First-principles data

1. SrNbPO2 in P4/mmm: PBEsol density of states within about 0.2 eV of the Fermi level 0.117 states/eV per atom
2. Co2AlSi2 in P-3m1: vdW-DF2 density of states within about 0.2 eV of the Fermi level 0.292 states/eV per atom
3. D03 triiron silicide: WC density of states within about 0.2 eV of the Fermi level 0.965 states/eV per atom, mean Fermi velocity 1.838 10⁵ m/s, spin polarisation near the Fermi level 26.16 %, largest spin moment on one atom 2.374 μB [experiment: ordered moment = 2.2 μB (DO3, for Fe, Fe [B] site, 8 Fe neighbours)]
4. CaMgCo2Si2 in P-3m1: PBEsol+SOC density of states within about 0.2 eV of the Fermi level 0.622 states/eV per atom, largest spin moment on one atom 0.282 μB, largest orbital moment on one atom, in size 0.007 μB
5. Hf4Si2CP in P-3m1: optB86b-vdW density of states within about 0.2 eV of the Fermi level 0.472 states/eV per atom
6. Mg2Sc6O in Fm-3m, -3.6% biaxial strain in (001), no Poisson relaxation: HSE06 density of states within about 0.2 eV of the Fermi level 0.680 states/eV per atom, energy relative to the unstrained cell 27.52 meV/atom, mean in-plane stress, positive in tension -6.396 GPa
7. PtAlIn in P4/nmm, uniaxial strain ε = +2.25% along [100]: HSE06 density of states within about 0.2 eV of the Fermi level 0.340 states/eV per atom, uniaxial stress, positive in tension 1.650 GPa
8. CuAg in Pmma, with the lattice vectors of AgAu: HSE06 density of states within about 0.2 eV of the Fermi level 0.274 states/eV per atom